{"compound": "H_fcc/Ru(0001) at θ_H = 1", "system": "C atom (in C11H24HfN3, which has no bond to the surface; bonded to H, 2 C and Hf; one of 5 alike) of reacted HfCp(NMe2)3 (turned into C11H24HfN3 (with H from the slab, with no bond to the surface)), adsorption density 0.99 nm⁻²", "method": "RPBE ΔSCF on r2SCAN+rVV10 geometries", "remark": "its lab check passed, but had no case like this; other products may be lower; the hole is probably overscreened in this small cell; a charge-transfer final state, so the main line may lie higher", "C 1s core-level binding energy (CLBE, Fermi-level reference, aligned to one measured peak) [eV]": 285.69}
{"compound": "clean NiAl(110)", "system": "C atom (in C5CrO5; bonded to O and Cr; one of 4 alike) of reacted Cr(CO)6 (split into C5CrO5 (on Al and Ni) and CO (on Ni)), adsorption density 1.08 nm⁻²", "method": "PBEsol ΔSCF on r2SCAN+rVV10 geometries", "remark": "its lab check passed, but had no case like this; other products may be lower", "C 1s core-level binding energy (CLBE, Fermi-level reference, aligned to one measured peak) [eV]": 285.76}
{"compound": "silanol-terminated SiO₂ (α-cristobalite, (101) face) with 4.9 single ≡Si–OH sites per nm²", "system": "C atom (in C8H19HfN2; bonded to 2 H, N and C; one of 3 alike) of the adsorbed product of the step O-Hf(NEt2)3* → O-Hf(NEt2)(NEtCHMe)* + HNEt2 (earlier: Hf(NEt2)4 binds at O-H and loses NEt2 as HNEt2), adsorption density 0.61 nm⁻²", "method": "HSE06 ΔSCF on r2SCAN+rVV10 geometries", "remark": "its lab check passed, but had no case like this; the product may have lower forms", "C 1s core-electron binding energy (CEBE) from the adsorbate-free substrate's vacuum level on a scale anchored to one measured line [eV]": 290.65}
{"compound": "AlN(0001) with three NH₂ and one NH₃ per four outermost Al atoms, one on each", "system": "C atom (bonded to 3 H and Ga; one of 3 alike) of intact adsorbed GaMe3, adsorption density 1.00 nm⁻²", "method": "r2SCAN ΔSCF on r2SCAN+rVV10 geometries", "remark": "its lab check passed, but had no case like this; the slab has an unscreened polarization field; the slab's own field lowers the top's lines by roughly 0.55 eV against the substrate's", "C 1s core-electron binding energy (CEBE) from the adsorbate-free substrate's vacuum level on a scale anchored to one measured line [eV]": 287.46}